DFT results

Formula & Case & Theory & Remark & Single stable charge state over the full range of E$_F$ in the Si gap [e] \\
\hline
Si_2O≡Si• dangling bond with added SH, near the Al$_2$O$_3$/Si(001) interface & interface 2 (lower Si(001) face in contact with Al$_2$O$_3$), 0.6 Å into the Si & HSE & one site in one model; shallow levels aren't counted; a lower structure may be missing; the passivant also bonds to other atoms & 0.00 \\
SiO$_2$/Si(110) interface & Si dangling bond (backed by three Si, a centre of the Pb family) with P in place of the Si near the interface, z = 0.8 Å into Si, with z = 0 at interface 2 & HISS & one site in one model; shallow levels aren't counted & 0.00 \\
vacant O site near the interface of the Al$_2$O$_3$/SiO$_2$ stack on the (001) face of Si & lower Si(001)/a-SiO$_2$ interface (interface 4), 0.9 Å into the a-SiO$_2$, site bonded to 2 Si & HISS & one site in one model; shallow levels aren't counted & 0.00 \\
O vacancy with added 2 H near the interface of Al-doped HfO2/SiO2 on Si(001) & 0.5 Å into the amorphous SiO2 from interface 2, the first interface of SiO2 with HfO2 & HSE & one site in one model; shallow levels aren't counted & 0.00 \\